First-principles data

crystal; symmetry; case; method; remark; result
RuAgO4; C2/c; neutral Ru vacancy, 24-atom cell, from the pure elements; HSE06; doubtful: it includes the strain energy of another functional's geometry; formation energy 11.3 eV
Au3Ag8; C2/m; -; PBEsol; -; formation energy from the elements 0.0 eV per atom
rhombohedral Ti₂Pd₂Sn; R3̄m; (0001) face, slab thickness = 4.7 Å; vdW-DF; doubtful: it includes the strain energy of another functional's geometry; surface energy σ 1.6 J/m^2
orthorhombic RuRh₅Al₆; Immm; (001) face, slab thickness = 6.3 Å; PBEsol; doubtful; density of states N(E) averaged over approximately E_F ± 0.2 eV 0.451 states/eV per atom
orthorhombic WO₂F₂; Cmcm; -; r2SCAN+rVV10; -; "lattice parameter a 5.438 angstrom; b-axis length 5.473 angstrom; lattice parameter c 8.299 angstrom; ρ 6.827 g cm⁻³; mean NN distance 1.810 angstrom; avg. distance from W to its 6 NNs 1.914 angstrom"
Ga3NPAs; P3m1; Sb substituting for As (site 1 of 2), 1 in 8; vdW-DF3-opt1; -; calculated energy gap between occupied and unoccupied states 0.000 eV
SrMgIrGe2; I-4m2; Si substituting for Ge, 1 in 10; PBEsol; -; density of states N(E) averaged over approximately E_F ± 0.4 eV 0.557 states/eV per atom
monoclinic Zr₄Fe₂Pt₂SbAs₃; C2; -; PBEsol; -; V/N 18 Å³/atom
monoclinic In₈Te₂Se₃S₃; Pm; neutral S-site vacancy (site 2 of 3), pure-element reservoirs, 32-atom supercell; HSE06+D3(BJ); doubtful: it includes the strain energy of another functional's geometry; formation energy 3.2 eV
tetragonal PdCr₂Te₄; I4₁/amd; Ti substitutional on Cr, substituted fraction x = 1/8; PBEsol; -; substitution energy -1.3 eV
MgTiZn2; P4/mmm; neutral Ti-on-Zn antisite, 32-atom cell; BLYP; -; density of states N(E) averaged over approximately E_F ± 0.4 eV 0.702 states/eV per atom
monoclinic La₄Te₂SeS; P2/m; -; r²SCAN; -; Θ_D (elastic) 242.2 K
tetragonal MgV₂O₄; I4₁/amd; Au substitutional on Mg, substituted fraction x = 1/4; r²SCAN; not the ground state; "density of states N(E) averaged over approximately E_F ± 0.4 eV 0.449 states/eV per atom; spin polarisation of the electronic states near the Fermi level 99.94 %; net spin magnetic moment per cell 15 Bohr magnetons; maximum site-projected spin moment 1.599 Bohr magnetons"
CaZrMn4Si4; P4/mmm; Ta substituting for Zr, 1 in 4; r²SCAN; -; substitution energy 1.8 eV
orthorhombic AgTlS; Pnma; neutral Tl interstitial, 24-atom host supercell; r2SCAN+SOC; -; "calculated largest spacing between adjacent energy levels near the Fermi level 0.532 eV; calculated energy gap between occupied and unoccupied states 0.000 eV"
cubic Ni₂GeO₄; Fd3̄m; Hf substitutional on Ni, substituted fraction x = 1/8; PBEsol+DMFT; -; "long-time d-shell moment in the paramagnet (maximum over sites) 1.900 Bohr magnetons; max. instantaneous d moment 1.935 Bohr magnetons"
triclinic La₃Ag₃In; P1̄; -; PBEsol; doubtful: it relaxed to a cell whose proportions differ from the given one's by over 8%; "density of states N(E) averaged over approximately E_F ± 0.4 eV 1.091 states/eV per atom; G_H 9.04 GPa; polycrystalline Young's modulus (Hill) 25.75 GPa; Hill-averaged Poisson ratio 0.425; polycrystalline longitudinal sound velocity 3.019 km s⁻¹; isotropic aggregate V_S 1.091 km s⁻¹"
rhombohedral Ag₃GaBi₃S₈; R3̄m; neutral Ag interstitial, 30-atom host supercell; LDA; -; density of states N(E) averaged over approximately E_F ± 0.4 eV 0.219 states/eV per atom
tetragonal YInAl₂N₄; I4̄; neutral Y-site vacancy, pure-element reservoirs, 40-atom supercell; HSE06; doubtful: it includes the strain energy of another functional's geometry; formation energy 9.0 eV
Pt2Pd4B; Fddd; neutral Pt vacancy, 28-atom cell, from the pure elements; r²SCAN; -; formation energy 1.3 eV
MnAu₃; -; (100) film, roughly 8 angstroms thick; WC; -; "spin polarisation of the electronic states near the Fermi level -30.82 %; maximum site-projected spin moment 4.382 Bohr magnetons"
MoN; P3m1; Ir substituting for Mo, 1 in 18; SG4; -; density of states N(E) averaged over approximately E_F ± 0.4 eV 0.499 states/eV per atom
orthorhombic VAlF₅; Immm; -; HSE06; -; V/N 12 Å³/atom
hexagonal Hf₄InC₂Sb; P6̄m2; (112̄0) face, slab thickness = 8.3 Å; PBEsol; -; work function Φ 3.7 eV